{"compound": "NaBP2O7", "space_group": "Aem2", "method": "r2SCAN, on the structure from r2SCAN+rVV10", "r2SCAN electronic dielectric constant ε_∞": 2.13}
{"compound": "BeAs2", "space_group": "I4122", "method": "r2SCAN, on the structure from r2SCAN+rVV10", "r2SCAN electronic dielectric constant ε_∞": 15.29}
{"compound": "KSe", "space_group": "P-62m", "method": "r2SCAN, on the structure from r2SCAN", "r2SCAN electronic dielectric constant ε_∞": 3.34}
{"compound": "ZnCN2", "space_group": "I-4m2", "method": "r2SCAN, on the structure from HSE06", "r2SCAN electronic dielectric constant ε_∞": 3.43}
{"compound": "BeKAs", "space_group": "Pnma", "method": "r2SCAN, on the structure from HSE06", "r2SCAN electronic dielectric constant ε_∞": 5.33}
{"compound": "CdAs2", "space_group": "I4_122", "observed": "electronic permittivity = 10 (high-frequency reflectivity)", "method": "r2SCAN, on the structure from HSE06", "r2SCAN electronic dielectric constant ε_∞": 12.32}
{"compound": "PbBiO2I", "space_group": "Cmcm", "method": "r2SCAN, on the structure from HSE06", "r2SCAN electronic dielectric constant ε_∞": 6.16}
{"compound": "ScOF", "space_group": "Pca21", "method": "r2SCAN, on the structure from r2SCAN", "r2SCAN electronic dielectric constant ε_∞": 3.56}